Simulation summary

DFT-LDA predicts that rhombohedral CaMg<sub>2</sub>P<sub>2</sub>O<sub>8</sub> (R-3) (remark: doubtful) has a hole effective mass (harmonic mean over directions) of 3.155 m_0. DFT (PBEsol) predicts that tetragonal SrCaZnN<sub>2</sub> (I4mm) (remark: doubtful) has a hole effective mass (harmonic mean over directions) of 0.751 m_0. r2SCAN+D3(BJ)-ATM predicts that orthorhombic RbKBr<sub>2</sub>F<sub>2</sub> (Cmcm) has a hole effective mass (harmonic mean over directions) of 1.885 m_0 and a frequency of the highest optical mode at Γ in the computed cell of 298.1 cm-1. rVV10 gives Li2TiCl6 (R-3) a hole effective mass (harmonic mean over directions) of 1.116 m_0, a Voigt–Reuss–Hill shear modulus of 11.47 GPa, an E<sub>VRH</sub> of 29.09 GPa, a stiffness matrix element C11 of 52.19 GPa and a stiffness matrix element C12 of 16.79 GPa. DFT (PBEsol) gives Sr2LuAsO6 (Fm-3m) (remark: doubtful) a hole effective mass (harmonic mean over directions) of 1.478 m_0. r2SCAN meta-GGA gives tetragonal CsLiCdSe<sub>2</sub> (I-4m2) a hole effective mass (harmonic mean over directions) of 0.708 m_0. DFT (PBEsol) gives monoclinic Cs<sub>2</sub>RbKClF<sub>3</sub> (Pm) (remark: doubtful) a hole effective mass (harmonic mean over directions) of 2.690 m_0. HLE17 predicts that monoclinic Zn<sub>4</sub>Se<sub>2</sub>STe (Pm) has a hole effective mass (harmonic mean over directions) of 0.392 m_0. r2SCAN meta-GGA gives trigonal KGeO<sub>6</sub>I (P312) (remark: doubtful) a hole effective mass (harmonic mean over directions) of 4.956 m_0. r2SCAN meta-GGA gives rhombohedral SrPbF<sub>4</sub> (R-3m) a hole effective mass (harmonic mean over directions) of 4.573 m_0. DFT (PBEsol) gives Pb3Ga2O6 (I4/mmm) (remark: doubtful) a hole effective mass (harmonic mean over directions) of 0.963 m_0. AK13 gives orthorhombic CsLiI<sub>2</sub> (Immm) (remark: doubtful) a hole effective mass (harmonic mean over directions) of 1.469 m_0. DFT (PBEsol) gives orthorhombic Mg<sub>2</sub>PdO<sub>4</sub> (Cmmm) a hole effective mass (harmonic mean over directions) of 1.865 m_0, a Voigt–Reuss–Hill shear modulus of 73.18 GPa, an E<sub>VRH</sub> of 181.6 GPa, a Voigt-Reuss-Hill Poisson ratio ν<sub>VRH</sub> of 0.241 and a polycrystalline longitudinal sound velocity of 6.693 km s⁻¹. r2SCAN meta-GGA predicts that NaSr2Nb3O10 (P4/mmm) (remark: doubtful) has a hole effective mass (harmonic mean over directions) of 2.065 m_0. r2SCAN+D3(BJ) predicts that tetragonal Al<sub>2</sub>SnSe (I-42d) (remark: doubtful) has a hole effective mass (harmonic mean over directions) of 0.489 m_0. r2SCAN meta-GGA gives hexagonal Cd<sub>2</sub>MnS<sub>3</sub> (P6<sub>3</sub>mc) (remark: not the ground state) a hole effective mass (harmonic mean over directions) of 0.596 m_0 and a highest spin moment of any atom of 4.435 μB.